Calculated properties

[HISS] a regular Al-O bond near the interface of amorphous Al2O3 on SnO(001), 0.4 Å into the amorphous Al2O3 from interface 1, total charge 0, reaction: Al-O + HF → Al-F + H-O (remark: one path at one site in one model; the bonds that change differ from those named; an end point may not be fully relaxed; may include a change elsewhere in the stack; more than one step, with one saddle converged; HSE06 and r2SCAN have different tops; not checked against measurements): ETS relative to neutral site + HF(g) = 0.39 eV
[ωB97X-D3(BJ)] activated complex in the gas-phase protolytic reaction between ReCl₅ and CH₃OH that yields Re(CH₃O)Cl₄ and HCl, along the triplet reaction path: d(H–Cl) of the forming bond = 1.44 Å, Mayer bond order (MBO) of the H–Cl bond being formed = 0.68
[PBE0-D3(BJ)//ωB97X-D3(BJ)] gas-phase abstraction pathway from CrO₂Cl₂ + SiCl₃ to CrO₂Cl + SiCl₄ (remark: the same calculation in ωB97M-V missed its lab check on transition metals' reaction enthalpies): heat of reaction ΔH at 298 K = -166.9 kJ mol⁻¹
[r²SCAN-D4//ωB97X-D3(BJ)] product complex (PC) for the ligand exchange ReF₆(g) + TiCl₄(g) → ReClF₅(g) + TiCl₃F(g), in the doublet electronic state (remark: not checked against measurements; strong spin-orbit coupling is left out): relative enthalpy ΔH at 298 K (isolated reactants taken as zero) = -26.7 kJ mol⁻¹
[DD-r²SCAN] wurtzite gallium(III) nitride, V_N–O_N, net magnetization 1 μB (q = +1), 0 μB (q = 0): trap level Et − Ev (0/+1) = 2.83 eV, trap depth Ec − Et (0/+1) = 0.86 eV
[r2SCAN] non-crystalline Ga-Zn oxide of metal composition Ga:Zn = 5:1, O atom (bonded to 3 Ga; 3.49 Å from the defect) at interstitial H (charge -1; as a hydroxyl; nearest metals Ga at 2.3 Å, Ga at 2.4 Å, Ga at 2.6 Å, Zn at 2.7 Å and Ga at 3.1 Å) (remark: not checked against measurements; a learned potential made the glass; metals trap two of the electrons; without the cell's charged background, about 0.2 eV higher per unit of positive charge; with the core hole its sign may differ): O 1s binding energy shift in the initial-state approximation, relative to the O mean in the pristine film = -0.21 eV, initial-state chemical shift of the O 1s XPS binding energy from the same atom's defect-free value = -0.24 eV
[HSE06 on r²SCAN geometries] amorphous InGaZnO_x (In/Ga/Zn molar ratio 5/1/3), O atom (bonded to 2 In and 2 Zn; 3.58 Å from the defect) at interstitial H (charge -1; as a hydroxyl; nearest metals In at 2.5 Å, In at 2.5 Å, Zn at 2.5 Å, In at 2.6 Å and In at 2.7 Å) (remark: such values missed their lab check; a learned potential made the glass; it may ionize in a larger cell; metals trap two of the electrons, and in HSE06 such forms are almost never as stable as charge +1; includes a lasting rearrangement of the glass): ¹⁷O QCC (C_Q) = 3.10 MHz
[ωB97M-V on a saddle from the learned potential OrbMol-v2] the gas-phase ligand exchange MoH2Cl2 + SiH4 → MoH3Cl + SiH3Cl (remark: not checked against measurements; DFT didn't confirm this saddle): electronic energy of the transition state with respect to the separated reactants, triplet pathway = 50.9 kJ mol⁻¹
[LDA on r²SCAN+rVV10 geometries] M-phase (P21/c) Hf₀.₅Zr₀.₅O₂ (001) film with 6 layers of metal ions and vacuum on both sides, Hf and Zr in alternate planes, 2×1 cell, bare, doped with 1 La for Hf and 1 interstitial H per 53 Å² cell, dopants in the outermost cation layer at the face with the lower vacuum level before doping (remark: not checked against measurements): E_sol vs. La₂O₃ (hexagonal, consumed), H₂O (consumed) and HfO₂ (monoclinic, released) = -2.607 eV per La, vacuum-level offset relative to its undoped value (high-E_vac face minus low-E_vac face, labelled prior to doping) = 0.53 eV
[ωB97M-V//r²SCAN+rVV10] (110) MgF₂, reaction Mg* + 2 F* + 2 CH3CN(g) → Mg vacancy + MgF2(CH3CN)2(g) at a top Mg atom (originally bonded to 5 F), surface unit cell of 1.58 nm² (remark: not checked against measurements): overall reaction energy, normalized per atom removed = 4.23 eV
[HSE06] diamond-cubic germanium, Znᵢ, at the measured lattice, charge +1, spin 1/2, about Td symmetry, nucleus: Ge with 4 Ge at 2.45 to 2.51 Å and 1 Zn at 2.87 Å, 2.87 Å from the atom with the most spin, mean of 6 alike (remark: probably depends on the cell's size): site spin magnetisation (Voronoi-cell integration) = 0.010 electrons, s-orbital spin population in the atom's PAW sphere = 0.003 electrons, d-projected spin magnetization within the atom's PAW sphere = 0.003 electrons
[RPBE-D3(0) on r²SCAN+rVV10 geometries] one He atom on free-standing monolayer 1H-WS2 with a vacancy of one W and three of its S neighbours (cut from the upper face) (remark: r2SCAN+rVV10 missed its lab check on the few such cases measured; the defect has reconstructed, with an atom moved to another site; partly strain, at r2SCAN+rVV10's lattice constant): permeation TS energy (gas-phase reference) = 1.92 eV, translocation barrier from the upper-side physisorption well = 1.95 eV
[r²SCAN+rVV10//rev-vdW-DF2] SiH3I adsorbed on Sc/Si-terminated ScSi(010) (axes c < a < b) (remark: the same calculation in rev-vdW-DF2 missed its lab check; a pose with a barely broken bond is lower; some starts fell apart, so it may be short-lived): E_ads (negative if bound) = -1.92 eV, E_form (ref. SiH₄(g), HI(g), H₂(g)) = -2.62 eV
[RPBE] indium at the coincidence-lattice interface of ruthenium (0001) with the titanium-terminated (111) face of TiN, areal solute density 1/1.01 nm⁻², commensurate 16:13 surface cells, θ = 13.9°, ε(TiN) = 0.3%, 0.3% (remark: the same calculation in r2SCAN missed its lab check; an idealized interface, with no sites tried inside the TiN; the conductor would break within itself first): Rice-Wang change in cleavage work per impurity atom (negative when embrittling), impurity left on the TiN side of the cleaved interface = -1.08 eV
[r2SCAN] CdTe (F-43m) at a substitutional Cl doping level of 4.5×10²⁰ cm⁻³ (Te-site dopant fraction x = 3.12%), periodically repeated neutral dopants, r2SCAN+rVV10 lattice constants of the pristine host, site symmetry -43m (remark: not checked against measurements): mean Cl nearest-neighbour bond length = 2.823 Å, Cl off-centering distance = 0.00 Å, average first-nearest-neighbor (1NN) distance at the host site prior to substitution = 2.822 Å
[transition-state theory on HSE06-D3(BJ)//r²SCAN+rVV10] (2×1) Si(100) with one fluorine atom chemisorbed on each atom of the surface dimers, etch step (*Si)SnF3 → *SiF + SnF2(g) (SnF2 leaving; once the site has reacted with 2 F2; Sn in place of the reacting Si atom), 1.18 nm² supercell (remark: r2SCAN+rVV10 missed its lab check on barriers): decadic logarithm of the rate coefficient in s⁻¹ for passage over the barrier at 25 °C = -0.1, decadic logarithm of the rate coefficient in s⁻¹ for passage over the barrier at 250 °C = 5.4, decadic logarithm of the rate coefficient in s⁻¹ for passage over the barrier at 600 °C = 8.4
[transition-state theory on rev-vdW-DF2//r²SCAN+rVV10] clean (110) surface of GaP, etch step *PH + HF(g) → F (on 1 Ga) + *PH-H (HF splitting its H-F bond; once the site has reacted with 1 HF), surface unit cell of 1.25 nm² (remark: not checked against measurements; a higher saddle may lie on the way): log10 of the rate per empty site in s⁻¹ for gas-phase reactant at 1 Torr crossing the barrier at 250 °C = 0.4, log10 of the rate per empty site in s⁻¹ for gas-phase reactant at 1 Torr crossing the barrier at 600 °C = 1.4, common logarithm of the elementary-step rate constant in s⁻¹ at 25 °C, referenced to the adsorbed state = -6.8, common logarithm of the elementary-step rate constant in s⁻¹ at 250 °C, referenced to the adsorbed state = 1.8, common logarithm of the elementary-step rate constant in s⁻¹ at 600 °C, referenced to the adsorbed state = 6.4
[PW6B95-D3(BJ)//ωB97X-D3(BJ)] the product complex of the gas-phase ligand exchange Pt(CH3)2(cod) + Al(C2H5)3 → Pt(C2H5)(CH3)(cod) + Al(C2H5)2(CH3), singlet; cod: 1,5-cyclooctadiene (remark: not checked against measurements): relative enthalpy ΔH at 298 K (isolated reactants taken as zero) = -70.7 kJ mol⁻¹
[r²SCAN with a full core hole] non-crystalline In-Ga oxide of metal composition In:Ga = 1:2, O atom (neighbours Ga at 1.95 Å (which has 5 O), In at 2.10 Å (6 O), In at 2.11 Å (6 O); 3.62 Å from the defect) at an O vacancy (charge 0; the missing O was bonded to 2 In and 1 Ga; nearest metals Ga at 1.6 Å, In at 1.9 Å, In at 2.4 Å, Ga at 3.0 Å and Ga at 3.4 Å), broadened by 1 eV, energy scale aligned to the experimental peak of ZnO (remark: not checked against measurements; a learned potential made the glass): O K-edge absorption cross section at the 1st of 4 peaks = 0.92 Mb, peak absorption cross section at the oxygen K edge (2nd peak out of 4) = 0.97 Mb, peak absorption cross section σ_peak at the oxygen K edge (3rd peak out of 4) = 0.67 Mb, cross section at the 4th of 4 maxima in the O K-edge XANES = 0.35 Mb
[rev-vdW-DF2] TaF₅ adsorbate on Al-terminated Al₃Ta(110) bearing 2.9 I atoms nm⁻², 1.4 nm² surface supercell (remark: an adsorbed state may be short-lived): shortest adsorbate-surface Ta-Ta bond length = 2.70 Å, shortest Ta-Al distance (adsorbate Ta, surface Al) = 2.99 Å, shortest F-Al distance (adsorbate F, surface Al) = 1.80 Å, r_max(Ta–F), adsorbate-internal bonds = 2.21 Å
[PBEsol] hydroxylated α-Al2O3(0001), with 15.3 bridging OH per nm², band of the antisymmetric Hf-O stretch of OH bonded to Hf (mixed with the bend of OH bonded to Hf; the higher in wavenumber of 2 such; one mode per cell) at the reacting site before the step O-H* + O-Hf(OH)3* → (O)2Hf(OH)2* + H2O (earlier: HfCl4 binds at O-H and loses Cl as HCl, then H2O replaces the grafted group's Cl with OH, releasing HCl (three times)), 1.4 nm² cell (remark: not checked against measurements): per-cell infrared absorption intensity for light polarized normal to the surface = 24 km/mol
[HSE06 on r²SCAN geometries] non-crystalline Ga-Zn oxide of metal composition Ga:Zn = 1:1, O atom (bonded to 1 Ga and 2 Zn; 2.82 Å from the defect) at an O vacancy holding one H (charge -1; as H on metal; the missing O was bonded to 2 Ga and 2 Zn; nearest metals Ga at 1.7 Å, Zn at 2.1 Å, Ga at 2.3 Å, Zn at 2.4 Å and Zn at 2.8 Å) (remark: such values missed their lab check; a learned potential made the glass; it may ionize in a larger cell; metals trap two of the electrons): ¹⁷O QCC (C_Q) = 5.66 MHz
[HSE06] Si substituting for Hf at the (011) twin boundary in monoclinic HfO₂, charge number 0, interfacial solute concentration of one atom per 1.13 nm^2 (remark: not checked against measurements; the cut leaves faces that lie above the crystal's plain ones): Rice-Wang embrittlement energy per solute atom, signed negative for embrittlers and positive for cohesion enhancers, solute at its lowest-energy site on either fracture surface = -0.15 eV
[dielectric-dependent range-separated hybrid r²SCAN] CH_Se in free-standing monolayer 1T-ZrSe₂ (remark: such values missed their lab check): trap level Et − Ev (-1/+1) = 0.47 eV, trap depth Ec − Et (-1/+1) = 1.35 eV, vacuum-aligned ε(+1/-1) = -6.03 eV